| Formula | Symmetry | System | Method | Remark | Result |
|---|---|---|---|---|---|
| VReP₂ | #164 | - | r2SCAN+SOC | - | computed VBM–CBM gap 0.00 eV |
| Sc₃Pd₂Zn₃ | #189 | - | TM | - | N(E) within ~0.2 eV of EF 0.633 states/eV per atom |
| Ba₂Sr₂AsSbCl₂ | #10 | - | PBEsol | without LO-TO splitting | top zone-centre optical mode 150 cm^-1 |
| YInS₂ | #166 | in the ScInS₂ lattice | optB88-vdW | - | softest optical mode frequency at q = 0 (negative if unstable) 63.28 cm^-1 |
| Ti₇MnGe₄ | #12 | (001) plane strained biaxially by +1.6%, remaining dimensions unchanged | PBEsol | - | average nearest-neighbor distance ⟨dNN⟩ 2.570 angstrom; shortest center-to-vertex distance in the Mn coordination polyhedron 2.545 angstrom; distance from Mn to its farthest first-shell neighbor 2.580 angstrom |
| NaClF | #139 | - | HSE06 | - | computed Eg^dir 3.857 eV |
| WNb₂Si₂ | #127 | - | AM05 | - | N(E) within ~0.2 eV of EF 0.560 states/eV per atom |
| CaMg2NBi | P4/mmm | - | PBEsol | doubtful: the cell and its end members may not have kept one structure | alloy formation enthalpy from the Pm3̄m parent compounds Ca₃NBi and Mg₃NBi 9.514 meV atom⁻¹ |
| Y₂FeNi | #123 | - | HSE06 | - | average volume per atom 20.9 A^3/atom |
| In5As3Sb2 | Imm2 | - | LDA | doubtful: it includes the strain energy of another functional's geometry | ΔEf -0.14 eV/atom |
| Ta₂CrCo₃ | #166 | - | r²SCAN | - | ΔEf -0.04 eV/atom |
| Sc₃SiTe₂ | #71 | - | WC | doubtful: it includes the strain energy of another functional's geometry | ΔEf -1.08 eV/atom |
| HfZrMoRh | #99 | P = 9 GPa | HSE06 | - | N(E) within ~0.2 eV of EF 0.598 states/eV per atom; average vF 4.362 10⁵ m/s |
| ScPt₂Zn | #139 | - | PBEsol | - | resistivity ρ at 300 K 7.2 μΩ-cm |
| LiMgPtBi | #216 | - | TM | - | ΔEf -0.44 eV/atom |
| AgAlSe2 | P3m1 | - | r2SCAN+D3(BJ) | without LO-TO splitting | top zone-centre optical mode 369 cm^-1 |